First-principles data

formula  space group  system  method  remark  result
Cs4Cu3Ag  Pmm2, no. 25  -  GGA-PBEsol  -  E_f 0.32 eV atom⁻¹
InBNP  P3m1  at 10 GPa  HSE06  -  a 3.271 Å; cell length c 5.580 Å; calculated density 5.481 g/cm^3; average distance from each atom to its closest neighbor 1.787 Å; min. B–1NN distance 1.520 Å; longest B bond length in the first coordination shell 1.520 Å
SiN2  Pa-3, no. 205  +1% [110] uniaxial strain  MACE-MPA-0+D3(BJ) (machine-learned potential)  -  ΔE vs. the undeformed cell 1.280 meV atom⁻¹; uniaxial stress σ (positive in tension) 5.538 GPa
LaPdSi  I41md, no. 109  -  r²SCAN  -  wavenumber of the lowest-lying optical phonon at the Brillouin zone centre (negative if imaginary) 73.76 1/cm
Sn2PtSe6  P-3m1, no. 164  -  r2SCAN+rVV10  -  V/N 24.6 Å3/atom
PbHg4Se5  Imm2  -  r2SCAN+rVV10  -  hole effective mass (harmonic mean over directions) 1.634 m0
Sr2CN2F2  P-3m1, no. 164  +0.5% [1-100] uniaxial strain  optB88-vdW  -  wavenumber of the lowest-lying optical phonon at the Brillouin zone centre (negative if imaginary) 68.22 1/cm
TlAlS2  I4/mcm, no. 140  -  GGA-PBEsol  without LO-TO splitting  maximum zone-center phonon frequency (no LO-TO splitting) 492 1/cm
Sr4SbTe2Cl  I4/mmm  +2.4% biaxial strain in the (100) plane, other dimensions held  SevenNet-0+D3(BJ) (machine-learned potential)  -  ΔE vs. the undeformed cell 9.820 meV atom⁻¹; average in-plane stress (σ_xx + σ_yy)/2 (tensile > 0) 1.802 GPa
antiperovskite Co3InN  -  -  r2SCAN+rVV10  -  total magnetic moment per atom 0.64 Bohr magnetons per atom
Pd5SnGe  P4/mmm, no. 123  -  LDA  -  electronic DOS in a window of about ±0.2 eV centered on the Fermi energy 0.169 states/eV per atom
HfSn2  Cmcm, no. 63  -2.25% biaxial strain parallel to (001)  GGA-PBEsol  -  V/N 21.6 Å3/atom